amorphous phase of In-Ga-Zn-O with 1:3:2 cation stoichiometry, O atom (bonded to 2 Ga and 1 Zn; 3.03 Å from the defect) at an O vacancy (charge 0; the missing O was bonded to 1 In, 1 Ga and 2 Zn; nearest metals Ga at 1.4 Å, Zn at 1.4 Å, In at 2.5 Å, Zn at 2.7 Å and Zn at 3.4 Å); HSE06 on r2SCAN geometries (remark: such values missed their lab check; a learned potential made the glass); NQCC C_Q for ¹⁷O 4.72 MHz
the reaction 1/2 [RhCl3]2(g) + 3/2 SiH4(g) → Rh(s) + 3/2 SiCl2(g) + 3 H2(g); CCSD(T) with measured sublimation enthalpies; ΔH(298 K) of reaction -2.54 eV
anatase-phase TiO2 in which 1 Sc and 1 Ta replace Ti atoms in a cell of 8 formula units, lowest arrangement found, stress-free, space group P-42m, the ideal anatase cell's axes a ≤ b, single domain at 0 K and fixed strain; r2SCAN+rVV10 with PBEsol's Born charges and ε∞ (remark: this method missed its lab check); ε_r along b between E = −1 and +1 MV/cm 74.0; induced dipole moment per unit volume along b in a 1 MV/cm field 6.46 μC/cm2; stored energy density at 1 MV/cm along the b axis 3.01 J/cm³
4-atom Rh cluster on single-layer hexagonal BN, unreacted with the surface; r2SCAN+rVV10 (remark: this method missed its lab check); energy of the heaped or upright form less the flat-lying form -0.79 eV
HF2⁻-mediated Si–N bond breaking in the Si(NH2)3-NH2 cluster model of silicon nitride in water, 3 further explicit waters, etchant at 1 mol/L, associative path; LC-ωPBE-D3(BJ)/SMD//B3LYP-D4 (remark: this method missed its lab check); ΔG_RC relative to isolated reactants (T = 25 °C) 14.5 kJ/mol; Gibbs free energy of the first transition state (Si-F bond formation) relative to the separated reactants at 25 °C 33.1 kJ/mol; Gibbs free energy of the first intermediate (adduct) relative to the separated reactants at 25 °C -22.3 kJ/mol; Gibbs free energy of the second intermediate (adduct) relative to the separated reactants at 25 °C -22.6 kJ/mol; Gibbs energy at 25 °C of the second transition state, where the silicon–nitrogen bond breaks, referenced to infinitely separated reactants 5.3 kJ/mol; Gibbs free energy of the product complex relative to the separated reactants at 25 °C -60.5 kJ/mol
interstitial O2 in a-InGaZnO with In:Ga:Zn = 1:3:6, at a site beside a void where it rests at charge 0 as a triplet O2 molecule, with O bonded to Zn at 2.32 Å, and O bonded to no metal, Fermi level at the conduction band minimum, against O2 gas; HSE06 hybrid DFT (remark: a learned potential made the glass; not checked against measurements, and a related check on crystals missed; without dispersion; one site in one model); defect formation energy E^f[X^q] for q = 0 1.10 eV; defect formation energy E^f[X^q] for q = -1 -0.08 eV
Ru(acac)3 adsorbed on Al-terminated RuAl(100), acac: acetylacetonate; optB88-vdW//rev-vdW-DF2 (remark: the same calculation in rev-vdW-DF2 missed its lab check); E_ads (negative if bound) -3.85 eV; formation energy ΔE_f with respect to solid ruthenium and gaseous CH4, H2O and H2 12.56 eV
cubic boron monoarsenide [F-43m], antimony on the boron site (Sb_B), charge +1, 1 unpaired electron, no free-carrier scattering, 1e20 defects/cm³; HSE06 (partly with r2SCAN force constants) + T-matrix and Boltzmann transport (remark: the same calculation in r2SCAN missed its lab check on dopants that give free carriers; leaves out scattering by the defect's spin or reorientation; from a small supercell, whose images affect the defect strongly); avg. phonon-defect scattering rate (ΔIFC only, f = 1.5 THz) 2.8 ns⁻¹; avg. phonon-defect scattering rate (ΔIFC only, f = 2 THz) 42 ns⁻¹; avg. phonon-defect scattering rate (ΔIFC only, f = 3 THz) 140 ns⁻¹; avg. phonon-defect scattering rate (ΔIFC only, f = 4 THz) 60 ns⁻¹; avg. phonon-defect scattering rate (ΔIFC only, f = 6 THz) 65 ns⁻¹; avg. phonon-defect scattering rate (ΔIFC only, f = 8 THz) 48 ns⁻¹
one W atom on free-standing monolayer 1T-TiS2 with one S vacancy in the upper face; HSE06+rVV10 on r2SCAN+rVV10 geometries (remark: not checked against measurements; a lower path may be missing; a trap on the path costs more to leave; from below, a trap on the path costs more to leave; the highest hop lies on one face, not in the crossing); E_b(top→bottom) through the sheet, referenced to the landing site 0.93 eV; bottom-to-top penetration barrier (E_b) from the as-landed adsorbed state 1.30 eV
hcp elemental ruthenium, substitutional molybdenum (Mo_Ru); RPBE (remark: the same calculation in PBEsol missed its lab check); algebraically smallest eigenvalue of P_ij, the elastic dipole tensor (positive if the crystal expands) 3.3 eV; intermediate eigenvalue of the elastic dipole tensor (positive for lattice expansion) 3.3 eV; highest principal component of the elastic dipole tensor, P_max (positive for expansion of the host) 3.9 eV
cerium-doped ZrO2 in the polar Pca2_1 phase, Ce on 18.8% of cation sites, stress-free, one quasi-random Zr26Ce6O64 cell, single domain, axis 1 the long one and 3 along the polarization as counted from fluorite; r2SCAN meta-GGA (remark: not checked against measurements); piezo coefficient d33 -1.8 pm/V; piezo coefficient d31 -2.6 pm/V; piezo coefficient d32 -2.7 pm/V; piezo coefficient d15 -2.4 pm/V; piezo coefficient d24 10.3 pm/V; effective d33,f of a film clamped by its substrate, along c -3.55 pm/V
vacancy of As in free-standing monolayer arsenene (buckled honeycomb); r2SCAN+rVV10 with spin–orbit coupling (remark: depends on the cell's size; such values missed their lab check); charge-state transition level (+/0) referenced to the VBM -0.03 eV; charge-state transition level (+/0) under the CBM 1.83 eV; CTL (+1/0) w.r.t. vacuum -5.58 eV
bond cleavage in CH3NCH* yielding CH3N* and CH* on a hexagonal MoSi2(10-11) surface terminated by Si atoms; rev-vdW-DF2 (remark: not checked against measurements); reaction energy at infinite separation of the adsorbed species -0.29 eV
Si(001) 2×1 surface with the first layer replaced by Ge, without co-adsorbates, reaction SiH2CH3* → SiH2* + CH3* (decomposition of an adsorbed fragment; the group's CH3 moves to a surface Ge atom that is two bonds from its site, and its Si atom bonds to a surface Ge atom that is two bonds from its site) at the two atoms of one dimer (Ge-SiH2CH3 and Ge-H), 2.36 nm² cell; rev-vdW-DF2//r2SCAN+rVV10 (remark: not checked against measurements); ΔE_rxn, product at the best site found 0.01 eV
nitrogen substituting for oxygen in amorphous gallium zinc oxide with Ga:Zn = 2:1, at an O site originally bonded to Ga at 1.81 Å, Ga at 1.88 Å, Zn at 1.99 Å; HISS (remark: a learned potential made the glass; not checked against measurements, and a related check on crystals missed; one site in one model); charge-state transition level (+/-) under the CBM 1.80 eV; charge-state transition level (+/-) referenced to the VBM 2.47 eV
Ga- and Ta-codoped o-ZrO2 (Pca2₁), Ga at 6.25% and Ta at 6.25% of the cation sublattice, stress-free, one quasi-random Zr28Ga2Ta2O64 cell, uniform polarization reversal with the polar and spacer layers swapping roles; r2SCAN+rVV10 (remark: the band's highest image may be no saddle; another path to the same state is lower); transition-state cell volume normalised by the number of cation sites 36.05 Å^3; calculated E_g (at the transition state) 4.60 eV
gas-phase reaction AlF3(NH3) → AlF3 + NH3; CCSD(T)//PBE0-D3(BJ); bond-breaking enthalpy at 298 K 162.9 kJ/mol
polar orthorhombic Hf0.5Zr0.5O2 (space group Pca2₁), (101) film at -1% biaxial strain, one quasi-random Hf16Zr16O64 cell; r2SCAN+rVV10; average Bader charge per Hf atom 2.73 e; average Bader charge per Zr atom 2.69 e; average Bader charge per O atom -1.35 e
hydroxylated α-cristobalite SiO2(101) (single silanols, 4.9 OH/nm²), band of the Si-O stretch of OH bonded to In and Si (mixed with the motion of the slab's own bonds; one mode per cell) at the reacting site after the step O-H* + InMe3 → O-InMe2* + CH4, 1.6 nm² cell; r2SCAN+rVV10 (remark: the product may have lower forms); ⟨d⟩ of the stretching bonds 1.660 Å; interatomic force constant along the bond axis, from the Cartesian Hessian 21.0 eV/Å²; fraction of the band's vibrational character from the assigned motion 70 %
non-crystalline Si4O5N2, one HF molecule, at one cell's bottleneck, centred 1.86 Å from the nearest atom of the undisturbed glass, closest contact H to O 1.43 Å; transition-state theory on r2SCAN+rVV10 (remark: not checked against measurements; a learned potential made the glass; may hold only below about 10^3 Pa; for the intact gas, which may also react with the glass; the gas reacts beyond the saddle; uncertain by an order of magnitude or more; a real film may be far more permeable); decimal logarithm of the permeability P (mol m⁻¹ s⁻¹ Pa⁻¹) of that simulation cell in the dilute-gas limit at 25 °C -19.6
tin-doped Hf0.5Zr0.5O2 in the polar Pca2_1 phase, Sn on 12.5% of cation sites, stress-free, one quasi-random Hf14Zr14Sn4O64 cell, uniform polarization reversal with the polar and spacer layers swapping roles; r2SCAN meta-GGA (remark: not checked against measurements); ferroelectric switching barrier 27.3 meV per formula unit; reaction energy of polarization switching, E_final − E_initial, without dopant rearrangement 0.1 meV per formula unit; half the switched polarization along c 44.9 μC/cm2
gaseous HfHF3, name: trifluorohydridohafnium; ωB97M-V without VV10//ωB97X-D3(BJ) (remark: not checked against measurements); orientationally averaged static electronic polarizability 5.67 Å^3
a Ga vacancy near the interface of Al2O3 on GaN(0001), 6.1 Å into the GaN from interface 1, the Ga face, (0001), of GaN against Al2O3, at a site bonded to 4 N; HSE06 hybrid DFT (remark: one site in one model; the defect moves or rebonds away from this site; not converged with the cell's size; this method missed its lab check); (+3/+2) charge transition level above the VBM of amorphous Al2O3 1.37 eV; E_c − E(+3/+2), amorphous Al2O3 4.07 eV; ε(+2/0) − E_VBM, GaN 1.02 eV; (+2/0) charge transition level below the CBM of GaN 2.19 eV; (+2/0) charge transition level above the VBM of amorphous Al2O3 1.39 eV; E_c − E(+2/0), amorphous Al2O3 4.04 eV
pristine Ir(111), Cl atom (in Cl5W; bonded to W, and to Ir of the surface; one of 4 alike) of reacted WCl6 (split into Cl5W (on Ir) and Cl (on Ir)), coverage 0.98 per nm²; RPBE ΔSCF on r2SCAN+rVV10 geometries (remark: not checked against measurements; other products may be lower); chemical shift of the chlorine 2p3/2 binding energy relative to chlorine bonded to tungsten in WCl6 vapour, corrected by adding the work function of the adsorbate-free surface -1.91 eV